Computed values

When Ag$_{2}$BeSe$_{2}$SnTe$_{2}$ (C2) is calculated with optB86b-vdW (remark: doubtful: it includes the strain energy of another functional's geometry), the mixing energy relative to BeAg$_{2}$SnSe$_{4}$ and BeAg$_{2}$SnTe$_{4}$ in the I$\bar{4}$ structure is 11.28 meV per atom.